Computed values

* uncovered TiN(100) compared with amorphous SiO2 having an OH density of 4.1 nm⁻², initial uptake of (cyclopentadienyl)tris(dimethylamido)hafnium with no inhibitor, p_precursor = 10 Pa: transition-state theory on rev-vdW-DF2//r2SCAN+rVV10 (no better than guessing on published processes) (remark: this method missed its lab check on sticking probabilities; first steps on ideal surfaces, not a film's selectivity; one patch of a glass that a learned potential made; the slab has a lower form; this approach missed its lab check on selectivity; uptake on TiN(100) may be too high) log₁₀ of the uptake selectivity ratio, TiN(100) over SiO2, at 150 °C -2.9